compound; space group; case; theory; remark; result
tetragonal ZrHf2CuN; P4/mmm; -; mBEEF; -; density of states N(E) averaged over approximately EF ± 0.2 eV 0.434 states/eV per atom
orthorhombic GaAlNAs; P2221; biaxially strained by -1% in the (010) plane; LDA; doubtful: the average over energy may be far from the value at the Fermi level itself, and can even change the other way; density of states N(E) averaged over approximately EF ± 0.2 eV 0.172 states/eV per atom
orthorhombic SrCuO2; -; under +3.6% shear between [010] and [001]; BLYP; -; density of states N(E) averaged over approximately EF ± 0.2 eV 0.173 states/eV per atom
hexagonal V4InAlC2; P-6m2; -; PBEsol; -; "density of states N(E) averaged over approximately EF ± 0.2 eV 0.592 states/eV per atom; polycrystalline shear modulus in the Voigt-Reuss-Hill approximation 127.4 GPa; Young's modulus E in the Hill approximation 308.0 GPa; single-crystal elastic constant C11 345.4 GPa; single-crystal elastic constant C12 78.18 GPa; single-crystal elastic constant C13 106.9 GPa"